{"compound": "TaAlBa2O6", "space_group": "Fm-3m", "system": "free holes", "method": "r2SCAN + spin-orbit coupling", "maximum power factor per unit relaxation time (PF/τ) at 300 K [×10¹⁰ W/(m K² s)]": 37, "maximum power factor per unit relaxation time (PF/τ) at 600 K [×10¹⁰ W/(m K² s)]": 68, "maximum power factor per unit relaxation time (PF/τ) at 900 K [×10¹⁰ W/(m K² s)]": 84}
{"compound": "InCuSrS3", "space_group": "P2_1/m", "system": "free holes", "method": "r2SCAN + spin-orbit coupling", "remark": "The undoped crystal's own electrons and holes change the coefficient by 10 μV/K or more up to 10¹⁸ per cm³ at 900 K, and the second set's often at heavier doping and lower temperature too. Those values hang on the gap, and on giving electrons and holes the same relaxation time. r2SCAN usually makes a gap too narrow. HSE06 gives these bands a gap of 1.67 eV", "maximum power factor per unit relaxation time (PF/τ) at 300 K [×10¹⁰ W/(m K² s)]": 13, "maximum power factor per unit relaxation time (PF/τ) at 600 K [×10¹⁰ W/(m K² s)]": 17, "maximum power factor per unit relaxation time (PF/τ) at 900 K [×10¹⁰ W/(m K² s)]": 19}